DFT results

Calculations on AlB<sub>5</sub>N<sub>6</sub> (space group Cm, monoclinic) with rVV10 yield a theoretical widest gap near the Fermi level of 2.309 eV and a theoretical gap between filled and empty levels of 2.309 eV.
Calculations on Mn3Si (space group Fm-3m) with DFT (r2SCAN) yield a density of states within about 0.2 eV of the Fermi level of 0.451 states/eV per atom, a mean Fermi velocity of 2.863 10⁵ m/s, a spin polarisation near the Fermi level of -87.35 % and a largest spin moment on one atom of 1.709 μB. As measured, Mn3Si (Fm-3m) has an ordered moment of 0.19 μB (D0_3, for Mn, 4.2 K, B/D sites).
Calculations on W substituting for V in rutile VO2 (space group P42/mnm) (1 in 8) with DFT-PBE yield a density of states within about 0.4 eV of the Fermi level of 0.470 states/eV per atom, a spin polarisation near the Fermi level of 84.50 %, a net spin moment of the cell of 8.999 μB and a largest spin moment on one atom of 1.062 μB.
With HSE03, we obtain for the (110) surface plane of chalcopyrite copper indium sulfide (space group I-42d, tetragonal) (slab thickness = 5.8 Å) a theoretical smallest direct gap of 1.828 eV. When bulk CuInS2 (I-42d) is measured, the band gap is 1.53 eV (bulk).
Calculations on the (111) surface plane of fluorite-type Al<sub>2</sub>Cu (slab thickness = 13.2 Å) with WC yield a density of states within about 0.2 eV of the Fermi level of 0.401 states/eV per atom.
With rev-vdW-DF2, we obtain for YVS<sub>6</sub> (space group Pm, monoclinic) a formation energy of -1.03 eV per atom.
With DFT-PBEsol, we obtain for the (010) surface plane of CoNiGeSi (space group P2<sub>1</sub>/m, monoclinic) (slab thickness = 8.1 Å) a surface energy of 2.07 J/m².
Calculations on the (100) surface plane of copper germanium telluride (space group Imm2, orthorhombic) (slab thickness = 6.4 Å) with rev-vdW-DF2 (remark: doubtful: it includes the strain energy of another functional's geometry) yield a surface energy of 0.45 J/m².